[r2SCAN+rVV10] CuMg₂As₂O₈ [P1̄, no. 2] (remark: doubtful: it includes the strain energy of another functional's geometry): formation energy per atom = -1.90 eV/atom
[DFT (LDA)] CoAg3C6As6 [P-31m] (remark: doubtful: it relaxed to a cell whose proportions differ from the given one's by over 8%; without LO-TO splitting): highest-frequency Γ mode without LO–TO splitting = 1116 cm-1
[EAM (force field)] Mg4Pd3AuAl2 [C2] (remark: doubtful: it relaxed to a cell whose proportions differ from the given one's by over 8%): atomic volume = 19.4 A^3/atom
[MS-B86bl] scandium antimonide (ScSb₂) [I4/mcm, no. 140]: formation energy per atom = -0.56 eV/atom